Simulation summary

CsLiMnTe2 (I-4m2), Cr(Mn) defect, substitution level 1/5 by r2SCAN+rVV10 (remark: not the ground state) => calculated largest spacing between adjacent energy levels near the Fermi level 0.703 eV, calculated E_LUMO − E_HOMO 0.235 eV
ordered Mg1.5Zn0.5SnO3 (Pm), neutral Vac(Sn) defect (site 1 of 2), simulation box of 24 atoms by PBE0-1/3 (remark: doubtful) => calculated largest spacing between adjacent energy levels near the Fermi level 2.626 eV